{"compound": "SrAu3Ga5", "space_group": "Cmcm", "method": "r2SCAN", "L* value": 85, "CIE 1976 a* coordinate": 1, "b*": 0.00, "CIELAB chroma C*": 1}
{"compound": "Ga₂Ti₃Zn", "space_group": "#123", "method": "r2SCAN", "L* value": 75, "CIE 1976 a* coordinate": 0.00, "b*": -1, "CIELAB chroma C*": 1}
{"compound": "Sc2PdCu", "space_group": "Fm-3m", "method": "r2SCAN", "L* value": 68, "CIE 1976 a* coordinate": 12, "b*": 21, "CIELAB chroma C*": 24}
{"compound": "H₄Hg₃Sn", "space_group": "#2", "method": "r2SCAN", "L* value": 81, "CIE 1976 a* coordinate": 11, "b*": 2, "CIELAB chroma C*": 11}
{"compound": "Cu₅PdZn₂", "space_group": "#55", "method": "r2SCAN", "L* value": 87, "CIE 1976 a* coordinate": 1, "b*": 10, "CIELAB chroma C*": 11}
{"compound": "Cr₂V", "space_group": "#139", "method": "r2SCAN", "L* value": 80, "CIE 1976 a* coordinate": -2, "b*": 0.00, "CIELAB chroma C*": 2}
{"compound": "AgPbTb", "space_group": "#186", "method": "r2SCAN", "L* value": 79, "CIE 1976 a* coordinate": 1, "b*": 5, "CIELAB chroma C*": 5}
{"compound": "Au₂BaSb₂", "space_group": "#129", "method": "r²SCAN+rVV10", "L* value": 75, "CIE 1976 a* coordinate": 0.00, "b*": 1, "CIELAB chroma C*": 1}